crystal, space group, system, theory, remark, result
O8 Sr2 Zr3, "C2/m, no. 12", O self-interstitial, DFT-HSE06, further charges may be stable, transition level above valence band (+3/+2) 0.32 eV; transition level below conduction band (+3/+2) 5.18 eV; transition level above valence band (+2/0) 0.96 eV; transition level below conduction band (+2/0) 4.55 eV; transition level above valence band (0/-2) 2.66 eV; transition level below conduction band (0/-2) 2.85 eV
SrSc2(SeO3)4, P-1, Sc on Sr's site, r2SCAN with HSE06 band edges, -, transition level above valence band (+1/-1) 3.14 eV; transition level below conduction band (+1/-1) 2.49 eV